Calculated properties

Q: What does DD-PBE0 on HSE06 geometries give for an Al_Zn-Oᵢ pair in Ga1 In1 O4 Zn1 (P2/m) (Ga and Zn ordered in rows, charge 0, spin 1/2, about C1 symmetry, nucleus: In with 6 O at 2.16 to 2.23 Å, 3.44 Å from the atom with the most spin) (remark: this charge is never the stable one; the isotropic part lacks core polarization)?
A: The ¹¹⁵In isotropic hyperfine constant is 2.78 MHz and the ¹¹⁵In dipolar hyperfine coupling T (A∥ = A_iso + 2T) is 0.36 MHz.